{"compound": "MgPtIn", "system": "(110) film, about 11 Å thick", "method": "WC", "density of states within about 0.2 eV of the Fermi level [states/eV per atom]": 0.487}
{"compound": "Au2In6Sn", "space_group": "P-3m1", "system": "(10-10) surface, 16.1 Å film", "method": "r2SCAN meta-GGA", "mean distance to the nearest neighbour [Å]": 2.846, "distance between the film's outermost nuclei [Å]": 14.87, "shortest distance between two atoms [Å]": 2.710}
{"compound": "Ag2FeSnSe2S2", "space_group": "Pc", "method": "PET-OMat-S (machine-learned potential)", "remark": "not the ground state", "volume [Å³ per atom]": 24.9}
{"compound": "WPt2", "space_group": "Cmcm", "system": "(001) surface, 6.8 Å film", "method": "PET-OMat-S (machine-learned potential)", "surface energy [J/m²]": 1.92}
{"compound": "La3P2S", "space_group": "P-3m1", "system": "(11-20) slab, d_slab = 8.4 Å", "method": "GGA-PBEsol", "surface energy [J/m²]": 1.27}
{"compound": "ZrMn6Ge6", "space_group": "P6/mmm", "system": "(10-11) surface, 7.7 Å film", "method": "GGA-PBEsol", "density of states within about 0.2 eV of the Fermi level [states/eV per atom]": 0.629, "spin polarisation near the Fermi level [%]": -6.12, "largest spin moment on one atom [μB]": 2.770}
{"compound": "ScGa3Al2N6", "space_group": "P2", "method": "r2SCAN meta-GGA", "volume [Å³ per atom]": 11.6}
{"compound": "CsI5Tl4", "space_group": "Immm", "system": "(0 1 0) slab, d_slab = 10.6 Å", "method": "PET-OMat-S (machine-learned potential)", "surface energy [J/m²]": 0.05}
{"compound": "Cr2H4K2MgO10", "space_group": "P-1", "system": "vanadium atom occupying a chromium lattice site, 1 out of 6", "method": "r2SCAN+rVV10", "remark": "doubtful: it includes the strain energy of another functional's geometry", "substitution energy [eV]": 0.10}
{"compound": "TaMoN2", "space_group": "P-6m2", "system": "(11-20) surface, 7.2 Å film", "method": "r2SCAN+SOC", "surface energy [J/m²]": 2.72}
{"compound": "ScSiTe3", "space_group": "P-31m", "system": "sheet, 2 layers", "method": "DFT-LDA", "ionization potential [eV]": 5.54}
{"compound": "Bi2CY4", "space_group": "Fmmm", "method": "GGA-PBEsol", "volume [Å³ per atom]": 25.8}